DFT results

initially bare Cu2O(111), after adsorbing 7.3 HBr per nm², 1.24 nm² cell; r²SCAN+rVV10 (remark: a rebuilt layer, which a real surface needn't reach; from a provisional projection); mean ICOHP of the intact back bonds to Cu, O before the modification (surface Cu bonded to 1 Br of the added atoms) -1.36 eV; mean ICOHP of the intact back bonds to Cu, O after the modification (surface Cu bonded to 1 Br of the added atoms) -1.19 eV